Compound  Space group  Theory  Result
SnCd5S2Te4  Cm  r²SCAN  volume 26.3 Å3/atom
rock-salt indium(III) arsenide  No. 225  r2SCAN+D3(BJ)  density of electronic states g(E) within roughly 0.2 eV on either side of the Fermi level 0.529 states/eV per atom; mean Fermi speed 8.053 10⁵ m/s